First-principles data

ZrVN2 (space group R-3m); PET-OMat-S (machine-learned potential); elastic stiffness coefficient c44 160.4 GPa; ν (Hill average) 0.267; longitudinal sound velocity vl (polycrystalline) 7.639 km/s; polycrystalline transverse sound velocity 4.307 km/s; θD^el 650.5 K
SrScFeMnO6 (space group #146); PET-OMat-S (machine-learned potential); elastic stiffness coefficient c44 72.45 GPa